Calculated properties

LDA+SOC gives Fe5Al4Si (#123) a calculated E_g of 0.00 eV.
DD-RSH-CAM+SOC predicts that RbBrF (I4/mmm) has a calculated E_g of 5.85 eV.
WC gives Zr3NbTi2Ge4 (#38) a calculated E_g of 0.00 eV.
v2-sregTM gives a (010) film of TiPt2 (about 8 Å thick) a calculated E_g of 0.00 eV.